[r²SCAN] MgGa₃ (P6₃/mmc, hexagonal), neutral Mg vacancy, supercell of 24 atoms: mean outward shift of the defect site's first shell of neighbours = -0.112 Å, largest shift of a host atom = 0.140 Å
[PW91] CoCu₃(111) surface (Pm3̄m, cubic), 8.2-Å-thick slab (remark: doubtful: it includes the strain energy of another functional's geometry): surface energy = 1.46 J/m2
[PBE+D3(BJ)] TlGaSeTe (P3m1, trigonal), atomically thin sheet, 1-layer slab: mean distance to the nearest neighbour = 2.670 Å, height between the outermost atoms = 5.265 Å, lattice constant a = 4.095 Å
[GGA-PBEsol] AlInCO (P3m1) (remark: doubtful): mean Fermi velocity = 3.983 10⁵ m/s
[r²SCAN+rVV10] NbW3Te6S2, sheet: work function = 5.08 eV
[GGA-PBEsol] ZrGeSi(110) surface (F222, orthorhombic), 6.6-Å-thick slab: mean distance to the nearest neighbour = 2.588 Å, distance between the film's outermost nuclei = 5.987 Å, shortest distance between two atoms = 2.545 Å
[r²SCAN] SnZnSi2O6 (C2/c), (001) surface, 5.1 Å film: mean distance to the nearest neighbour = 1.686 Å, distance between the film's outermost nuclei = 4.078 Å, shortest distance between two atoms = 1.577 Å
[PBE+D4] BiSbSeTe₂ (R3m, rhombohedral), atomically thin sheet, 1-layer slab (remark: doubtful): ionization energy = 5.14 eV
[EAM (force field)] Mo₂Fe (Fmmm, orthorhombic): volume = 14.4 Å³/atom
[GGA-PBEsol] ZnAg (C2/m): density of states within about 0.4 eV of the Fermi level = 0.243 states/eV per atom, Drude plasma energy (mean over directions) = 8.653 eV, resistivity times mean free path, ρλ (mean over directions) = 8.922 10⁻¹⁶ Ω m²
[GGA-PBEsol] ZrNiSi₂(100) surface (Pmn2₁, orthorhombic), 5.8-Å-thick slab: density of states within about 0.2 eV of the Fermi level = 0.650 states/eV per atom
[GGA-PBE] Mg₃NP(100) surface (Pnma, orthorhombic), 8.9-Å-thick slab: electron affinity = 2.40 eV
[PET-OMat-S+D3(BJ) (machine-learned potential)] Sn3GeS8 (I-42m): formation energy = -0.43 eV/atom
[GGA-PBEsol] B₂NP(112̄0) surface (R3m, rhombohedral), 5.8-Å-thick slab: electron affinity = 4.28 eV
[GGA-PBE] Ta3Nb3CP5 (R32): formation energy = -0.43 eV/atom
[DFT-LDA] SnPtSe₄ (C2/m, monoclinic), atomically thin sheet, 1-layer slab: ionization energy = 5.63 eV
[revPBE] GeSiN2O (Cc), (010) surface, 11.2 Å film (remark: doubtful: it includes the strain energy of another functional's geometry): surface energy = 1.63 J/m2
[GGA-PBEsol] SiGe (P3m1), neutral Si vacancy (next to 4 Si), 32-atom cell, Ge-rich: formation energy = 3.11 eV
[PBE+D3(BJ)] Sn₂S₂SeTe (P3m1, trigonal), Sb replacing Te, biaxially strained by -0.75% in the ordered crystal's own (0001) plane, 1 out of 4: density of states within about 0.4 eV of the Fermi level = 0.268 states/eV per atom
[PBE+D3(BJ)] GaB₂N₂As(010) surface (Cm, monoclinic), 9.1-Å-thick slab (remark: doubtful: the cells may differ in a second way, such as a distortion that only some of them made, so their differences needn't come from the stated change): electron affinity = 3.82 eV
[GGA-PBE] MgZn3O4 (Pm): lattice constant a = 5.261 Å, lattice constant b = 3.292 Å, lattice constant c = 5.678 Å, β of the conventional cell = 90.00 °
[vdW-DF-C09] Mn₂PdNi(110) surface (P4/mmm, tetragonal), 6.1-Å-thick slab (remark: doubtful: it includes the strain energy of another functional's geometry): surface energy = 2.29 J/m2
[GGA-PBEsol] BaLiAgGeSe₄ (I4̄, tetragonal): theoretical widest gap near the Fermi level = 0.605 eV, theoretical gap between filled and empty levels = 0.605 eV
[GGA-PBEsol] Gd2O3 (R-3c), (0001) surface, 5.0 Å film: largest spin moment on one atom = 6.772 μB
[r²SCAN+D3(BJ)-ATM] In₄TeSeS₂ (P3m1, trigonal): volume = 29.6 Å³/atom
[MACE-MPA-0+D3(BJ) (machine-learned potential)] B1 AgCl, neutral Ag vacancy, Ag-rich environment, 32 atoms per supercell: formation energy = 0.20 eV
[GGA-PBEsol] thortveitite (Sc2Si2O7) (C2/m), (110) surface, 5.1 Å film: mean distance to the nearest neighbour = 1.709 Å, distance between the film's outermost nuclei = 4.037 Å, shortest distance between two atoms = 1.631 Å
[DFT-LDA] Se2S (C2): volume = 22.1 Å³/atom
[PBE+D3(BJ)] AlGaSb₂ (Cm, monoclinic): mean electron effective mass = 0.05 m_e
[r²SCAN+rVV10] NbSnS₃Se (P3m1, trigonal), neutral native Nb interstitial, supercell of 24 atoms: density of states within about 0.4 eV of the Fermi level = 0.515 states/eV per atom
[PET-OMAD-S (machine-learned potential)] TiSnAs₂Te₂ (Imm2, orthorhombic) (remark: without LO-TO splitting): highest zone-center phonon frequency = 242 cm-1
[GGA-PBEsol] LaNi₄Pt (Cmmm, orthorhombic): density of states within about 0.4 eV of the Fermi level = 1.049 states/eV per atom, spin polarisation near the Fermi level = -25.71 %, largest spin moment on one atom = 0.325 μB, energy of mixing from LaNi5 and LaPt5 in the P6/mmm structure = -80.03 meV/atom